At the HSE06 hybrid DFT level, substitutional Si on the P site (SiP) in a sheet of CrO$_{5}$P (1 out of 4) (remark: doubtful) shows an electron affinity of 7.61 eV. At the DFT-LDA level, a neutral native Al interstitial (Al$_{i}$) in Al$_{2}$In$_{3}$NP$_{4}$ (Cm, #8) (30-atom host supercell, chemical potentials taken from the elemental phases) (remark: doubtful: it includes the strain energy of another functional's geometry) shows a ΔE$_{f}$ of 0.32 eV. According to DFT-LDA, a neutral Sn vacancy in V2FeNiSn2 (I-42d) (24-atom cell) has a net spin magnetization integrated over the cell of 2 μB and a maximum site-projected spin moment of 1.427 μB. At the DFT (PBEsol) level, AuBr$_{5}$K$_{2}$ (I4mm, #107) shows a volume of 32.2 Å³/atom. At the DFT (PBEsol) level, In substituting for Al (site 2 of 3) in RuCo2Ni3Al6 (P2/m) (8.33% In) shows a density of electronic states g(E) within roughly 0.4 eV on either side of the Fermi level of 0.440 states/eV per atom, a near-E$_{F}$ spin polarization of 3.60 % and a maximum site-projected spin moment of 0.344 μB. According to r2SCAN meta-GGA, LiAg2PSe4 (I-42m) (remark: doubtful: two programs disagree under PBEsol) has a hole effective mass (harmonic mean over directions) of 0.800 m_e. At the DFT (PBEsol) level, substitutional Sb on the Hg site (SbHg) in CdHgTe$_{4}$Zn$_{2}$ (P$\bar{4}$m2, #115) (1 out of 4) shows a substitutional energy of 1.94 eV. At the r²SCAN+SOC level, the (100) facet of Ru$_{2}$V$_{5}$ (C2/m, #12) (d$_{slab}$ = 9.3 Å) shows a density of electronic states g(E) within roughly 0.2 eV on either side of the Fermi level of 0.993 states/eV per atom.